Calculated properties

Within PBE+D3(BJ), Ga4TeSe2S (P3m1) (P3m1 order with 12% unlike pairs) is found to have an energy relative to the P3m1 ordering with 25% unlike pairs of -0.125 meV atom⁻¹.

ordered Ga0.5Al0.5N (#156) (P3m1 atomic arrangement with 12% mixed pairs) was studied in PBE, where its energy relative to the P3m1 ordering with 25% unlike pairs equals -0.751 meV atom⁻¹.

Within PBE+D3(BJ), In4TeSe2S (P3m1) (P3m1 order with 0% unlike pairs) is found to have an energy relative to the P3m1 ordering with 25% unlike pairs of 0.720 meV atom⁻¹.

Within HSE06, ordered Sn0.5Si0.5C (#156) (P3m1 atomic arrangement with 12% mixed pairs) (remark: doubtful: it includes the strain energy of another functional's geometry) is found to have an energy relative to the P3m1 ordering with 25% unlike pairs of 6.088 meV atom⁻¹.